Crystal	Space group	Functional	Result
ScMg3Pt3	Cmmm, no. 65	r²SCAN	absorptive part of the interband relative permittivity at 3 eV 10; absorptive part of the interband relative permittivity at 5 eV 5.8
TlY(SeO4)2	P-3m1, no. 164	r²SCAN	electron effective mass in the ab plane 0.50 m0; electron effective mass me* along the c direction 1.2 m0
TlCuNpS3	Cmcm, no. 63	r²SCAN	5f-projected electron count per Np site in the occupied bands 4.0; occupied Np 5f band center relative to the valence band maximum -0.77 eV; 3p-projected electron count per S site in the occupied bands 4.6; occupied S 3p band center relative to the valence band maximum -2.72 eV
PuClF	P-6m2	r²SCAN	volume 19.1 A^3/atom
calcium acid pyrophosphate (CaH2P2O7)	C2/c, no. 15	r²SCAN	m*h,b 3.3 m0; hole band mass in a direction inclined at 2° to [100] 4.4 m0
C6H6CuN5	Pmmn, no. 59	r²SCAN+rVV10 shifted to the HSE06 gap	long-wavelength index of refraction 1.72; high-frequency relative permittivity 2.95; refractive index at 589 nm 1.75; optical birefringence (λ → ∞) 0.175; birefringence at 589 nm 0.188; V-number 29
C11H16O5	P-1, no. 2	r²SCAN+rVV10	hole mass along an axis tilted 22° from [110] 7.6 m0; hole effective mass mh* at 5° from [001] 29 m0
Rb3BiV2O8	P-3m1	HSE	calculated min. direct gap 4.65 eV; calculated energy gap including spin-orbit interaction 4.06 eV; calculated smallest direct gap including spin–orbit coupling (SOC) 4.06 eV